Calculations on an In atom (bonded to 6 O at 2.12 to 2.46 Å) in a-InGaZnO4 model prepared by cooling at 270 K/ps (defect-free, quenched sample 6) with LAK on r2SCAN geometries (remark: such values missed their lab check, which had only other elements; a learned potential made the glass) yield a ¹¹⁵In nuclear quadrupole coupling constant (C_Q) of 221 MHz.